Calculated properties

Ba$_2$BiTaO$_6$ (barium bismuth tantalum oxide) [R$\bar{3}$, #148], +1.6% biaxial strain in the (0001) plane, other dimensions held by r2SCAN (remark: doubtful) => hole conductivity effective mass (directional harmonic mean) 0.425 m_0
3R-gallium selenide, -1% biaxial strain in the (0001) plane by PBE+D3 => hole conductivity effective mass (directional harmonic mean) 0.250 m_0, E$_{strain}$ 1.781 meV per atom, mean biaxial stress (tension positive) -1.100 GPa [lab value: GaSe (phase not stated): hole mass = 0.5 m_e (density-of-states, approximate value, p-type, Hall constant)]
BaSrZr$_2$O$_6$ (barium strontium zirconium oxide) [P4/mmm, #123], at 4 GPa by PBE (remark: doubtful) => hole conductivity effective mass (directional harmonic mean) 1.239 m_0
Ge$_4$SeSn$_3$Te$_6$ [Cm, #8] by r2SCAN => hole conductivity effective mass (directional harmonic mean) 0.291 m_0
ZrTiO$_4$ (zirconium titanate) [Cmmm, #65], +2% biaxial strain in the (001) plane, other dimensions held by r2SCAN => hole conductivity effective mass (directional harmonic mean) 2.389 m_0
Pb$_4$Nb$_2$O$_9$ (lead niobium oxide) [P$\bar{3}$m1, #164] by SCAN => hole conductivity effective mass (directional harmonic mean) 1.501 m_0
BaAl2HfO6 [R32] by PBEsol => hole conductivity effective mass (directional harmonic mean) 1.043 m_0
As$_2$Ga$_3$P [P3m1, #156] by rSCAN => hole conductivity effective mass (directional harmonic mean) 0.153 m_0
BaCaSn$_2$O$_6$ (barium calcium tin oxide) [Fm$\bar{3}$m, #225] by PBEsol (remark: doubtful) => hole conductivity effective mass (directional harmonic mean) 0.967 m_0
LaAsAl2O6 [R32] by r2SCAN => hole conductivity effective mass (directional harmonic mean) 1.768 m_0
Ta$_3$N$_5$ (tantalum(V) nitride) [Cmcm, #63], -1.2% biaxial strain in the (001) plane by LDA => hole conductivity effective mass (directional harmonic mean) 0.513 m_0
LuScO2I2 [P4mm] by PBE+D3(BJ) => hole conductivity effective mass (directional harmonic mean) 0.628 m_0, arithmetic mean of the Voigt and Reuss shear moduli 25.23 GPa, Young's modulus (Voigt–Reuss–Hill average) 62.73 GPa, elastic stiffness coefficient c$_{11}$ 151.7 GPa, elastic stiffness coefficient c$_{12}$ 33.97 GPa